a mean-field microkinetic model on RPBE//rev-vdW-DF2 (worse than guessing on published processes) run on thermal ALD of TiSi2 on Si/Ti-terminated C54-TiSi2(131) (axes a < b < c) from Ti(N(CH3)2)3Cp, then SiH3Cl, doses: 10 Pa for 2 s then 100 Pa for 10 s, with 5 s purges (remark: this model missed its lab check; the precursor already loosens a ligand as it lands; the model has no sink for the precursor's carbon, so any that stays limits growth; saturation is unsure, as dense layers rebuild the surface; no growth of TiSi2; that may be false, as this functional puts deposition too far uphill) finished: net number of Si atoms deposited per unit area per cycle at 100 °C = 0.00 atoms/nm², net number of Ti atoms deposited per unit area per cycle at 100 °C = 0.00 atoms/nm², net number of Si atoms deposited per unit area per cycle at 200 °C = 0.00 atoms/nm², net number of Ti atoms deposited per unit area per cycle at 200 °C = 0.00 atoms/nm², net number of Si atoms deposited per unit area per cycle at 300 °C = 0.00 atoms/nm², net number of Ti atoms deposited per unit area per cycle at 300 °C = 0.00 atoms/nm²